First-principles data

Q: What does DFT-r2SCAN give for the (110) surface of K3AlO3 (C2/m)?
A: The surface energy γ is 0.5 J/m².

Q: What does r²SCAN+rVV10 give for Sc3Ge6SbTe12 (C2/m, no. 12)?
A: The formation energy is -0.5 eV per atom.